tetragonal SrTiO3(001) with TiO2 termination, initially bare, after uptake of 7.4 HCl/nm², 1.21 nm² cell by HSE06//r²SCAN+rVV10 (remark: a rebuilt layer, which a real surface needn't reach) -> vacuum potential energy step change from the unmodified surface, relative to the deep-slab potential 0.97 eV